{"formula": "CO2 adsorbed on the Co (0001) facet", "xc": "rev-vdW-DF2", "remark": "this method missed its lab check", "adsorption energy (negative values indicate binding) [eV]": -0.16, "formation energy w.r.t. H2O(g) + CH4(g) + H2(g) [eV]": 1.83}
{"formula": "SF6 adsorbed on non-crystalline SiO2 after drying, with strained, exposed Si atoms and 1.4 free OH per square nanometre", "case": "molecularly adsorbed at 0.69 per nm²", "xc": "r2SCAN+rVV10", "remark": "this method missed its lab check; one small patch, and a learned potential made the glass; the surface is metastable, as it has a lower form", "E_ads (negative for stable adsorption) [eV]": -0.37}
{"formula": "MoO2Cl2 adsorbate on a bare germanium (100) substrate, p(2×2) buckled-dimer surface", "case": "molecularly adsorbed at 0.78 per nm²", "xc": "r2SCAN+rVV10", "remark": "this method missed its lab check", "E_ads (negative for stable adsorption) [eV]": -1.53}
{"formula": "HfCl4 adsorbed on Cl-terminated Si(111), with one Cl on each top Si atom", "case": "molecularly adsorbed at 0.87 per nm²", "xc": "RPA+rSE@PBEsol//r2SCAN+rVV10", "remark": "not checked against measurements", "E_ads (negative for stable adsorption) [eV]": -0.34}
{"formula": "NH3 on N(CH3)2-precovered Mo(110) (4.5 N(CH3)2/nm²)", "case": "simulation cell of 1.12 nm² in the surface plane", "xc": "r2SCAN+rVV10//rev-vdW-DF2", "remark": "the same calculation in rev-vdW-DF2 missed its lab check on clean surfaces; the layer rearranges into a higher form than its reference, and a lower one may exist", "adsorption energy (negative values indicate binding) [eV]": -0.56, "ΔE_ads relative to the clean surface (positive = weaker adsorption) [eV]": 0.65}
{"formula": "Ru(acac)3 adsorbed on β-Si3N4(0001) with 6.0 NH2 and 6.0 NH per nm²", "case": "molecularly adsorbed at 0.67 per nm²", "xc": "rev-vdW-DF2//r2SCAN+rVV10", "remark": "not checked against measurements", "E_ads (negative for stable adsorption) [eV]": -0.86}
{"formula": "SiCl4 on θ-TaN(0001) with a full NH layer in place of the next N layer", "case": "molecularly adsorbed at 1.12 per nm²", "xc": "rev-vdW-DF2", "remark": "not checked against measurements; an idealized termination", "E_ads (negative for stable adsorption) [eV]": -0.36}
{"formula": "GaN(0001) with OH on three of every four top Ga atoms and H2O on the fourth, with adsorbed ZrCl4", "case": "molecularly adsorbed at 0.95 per nm²", "xc": "rev-vdW-DF2//r2SCAN+rVV10", "remark": "not checked against measurements; partly dissociated, with a bond stretched by over 18%; the slab has an unscreened polarization field; the surface is metastable, as it has a lower form; at best metastable, as a reacted form is lower in r2SCAN+rVV10", "E_ads (negative for stable adsorption) [eV]": -1.56}
{"formula": "BCl3 adsorbed on the Rh (211) facet", "xc": "r2SCAN+rVV10//rev-vdW-DF2", "remark": "the same calculation in rev-vdW-DF2 missed its lab check; the slab's lower magnetic state isn't used", "adsorption energy (negative values indicate binding) [eV]": -2.16, "formation energy w.r.t. HCl(g) + BH3(g) + H2(g) [eV]": -4.57}
{"formula": "SiBr3I adsorbed on Si-terminated ZrSi2(021) (axes c < a < b)", "xc": "r2SCAN+rVV10//rev-vdW-DF2", "remark": "the same calculation in rev-vdW-DF2 missed its lab check", "adsorption energy (negative values indicate binding) [eV]": -0.67, "E_f (vs. HBr(g), SiH4(g), HI(g), H2(g)) [eV]": -3.70}
{"formula": "PH3 on clean α-Al2O3(0001)", "case": "molecularly adsorbed at 0.73 per nm²", "xc": "rev-vdW-DF2//r2SCAN+rVV10", "remark": "not checked against measurements", "E_ads (negative for stable adsorption) [eV]": -0.87}
{"formula": "H2 adsorbed on Al-terminated RuAl(100) precovered with 1.9 tmm per nm²", "case": "1.07 nm² cell, tmm: trimethylenemethane", "xc": "rev-vdW-DF2", "remark": "this method missed its lab check on clean surfaces", "adsorption energy (negative values indicate binding) [eV]": -0.07, "ΔE_ads relative to the clean surface (positive = weaker adsorption) [eV]": -0.03}
{"formula": "CH3CCH adsorbed on Hf/N-terminated HfN(100)", "xc": "RPBE//rev-vdW-DF2", "remark": "the same calculation in rev-vdW-DF2 missed its lab check; the program warned about an electronic state", "adsorption energy (negative values indicate binding) [eV]": -1.19, "ΔE_form (ref. CH4(g) and H2(g)) [eV]": 3.77}
{"formula": "ZnEt2 adsorbed on amorphous HfO2 with 6.7 OH per nm²", "case": "molecularly adsorbed at 0.84 per nm²", "xc": "r2SCAN+rVV10", "remark": "not checked against measurements; one small patch, and a learned potential made the glass", "E_ads (negative for stable adsorption) [eV]": -1.07}
{"formula": "CH4 adsorbed on bare Pd(111)", "case": "coverage 0.95 per nm², intact", "xc": "vdW-DF2", "remark": "the same calculation in r2SCAN+rVV10 missed its lab check", "E_ads (negative for stable adsorption) [eV]": -0.15}
{"formula": "Si(CH3)3(N(C(CH3)(NCH3))(CH3))(ads) on ruthenium (0001)", "xc": "optB88-vdW//rev-vdW-DF2", "remark": "the same calculation in rev-vdW-DF2 missed its lab check", "adsorption energy (negative values indicate binding) [eV]": -2.05, "E_f (vs. CH4(g), NH3(g), SiH4(g), H2(g)) [eV]": 2.77}
{"formula": "CH3Cl on the Si-terminated IrSi(011) surface (axes b < a < c)", "xc": "r2SCAN+rVV10//rev-vdW-DF2", "remark": "the same calculation in rev-vdW-DF2 missed its lab check", "adsorption energy (negative values indicate binding) [eV]": -0.60, "formation energy w.r.t. CH4(g) + HCl(g) + H2(g) [eV]": 0.34}
{"formula": "EtOH adsorbed on chlorinated rutile TiO2(110), with 2.6 terminal Cl and 2.6 bridging Cl per nm²", "case": "molecularly adsorbed at 0.87 per nm²", "xc": "HSE06-D3//r2SCAN+rVV10", "remark": "not checked against measurements; depends on the slab's thickness", "E_ads (negative for stable adsorption) [eV]": -1.61}
{"formula": "BH2Cl adsorbed on the Ir (111) facet", "xc": "r2SCAN+rVV10//rev-vdW-DF2", "remark": "the same calculation in rev-vdW-DF2 missed its lab check", "adsorption energy (negative values indicate binding) [eV]": -2.43, "formation energy w.r.t. BH3(g) + HCl(g) + H2(g) [eV]": -3.37}
{"formula": "tricarbonyl(2,3-dimethylbutadiene)ruthenium adsorbed on bare TiN(100)", "case": "molecularly adsorbed at 0.86 per nm²", "xc": "r2SCAN+rVV10 in VASP", "remark": "this method missed its lab check", "E_ads (negative for stable adsorption) [eV]": -1.82}
{"formula": "NEt3 adsorbed on bare monoclinic WO3(001)", "case": "molecularly adsorbed at 0.92 per nm²", "xc": "r2SCAN+rVV10 in VASP", "E_ads (negative for stable adsorption) [eV]": -0.88}